Calculated properties

CHOH* dissociation to HCO* + H* at the (10-15) surface of ruthenium
functional: RPBE//rev-vdW-DF2
remark: not checked against measurements
surface reaction energy ΔE, each adsorbate in its own cell: -0.50 eV

MoOCl$_{2}$* dissociation to MoCl$_{2}$* + O* at the (110) surface of molybdenum
functional: r2SCAN+rVV10//rev-vdW-DF2
remark: this method puts whole depositions too far uphill
surface reaction energy ΔE, each adsorbate in its own cell: -0.73 eV